DFT results

AlB2P3 (space group P3m1), +1% uniaxial strain along [0001] by DFT (PBE) -> average transverse strain -0.168 %
TiRu2IrO8 (space group P2/m) by DFT (PBE) -> lattice constant a 4.558 angstrom, lattice parameter b 3.112 angstrom, c 9.124 angstrom, density ρ 7.316 g/cm3, nearest-neighbor distance averaged over all atoms 1.976 angstrom, conventional unit-cell parameter β 90.00 degrees